{"compound": "Na2MgHgF6", "space_group": "R3", "system": "R3 order with 77% unlike pairs", "method": "PET-MAD-S 1.6 (machine-learned potential)", "C44 [GPa]": 24.30, "maximum phonon frequency at Γ (simulation cell) [cm⁻¹]": 520.8, "energy relative to the R3 ordering with 100% unlike pairs [meV atom⁻¹]": -4.547, "ν_VRH": 0.342, "aggregate compressional wave velocity V_P [km/s]": 4.367, "speed of sound (shear waves, polycrystal) [km/s]": 2.139}
{"compound": "Al3GaIr4Rh4Zn4", "space_group": "P-42m, #111", "method": "PET-OMAD-S (machine-learned potential)", "C44 [GPa]": 116.8, "ν_VRH": 0.296, "aggregate compressional wave velocity V_P [km/s]": 5.206, "speed of sound (shear waves, polycrystal) [km/s]": 2.801, "Debye temperature from elastic wave velocities [K]": 393.5}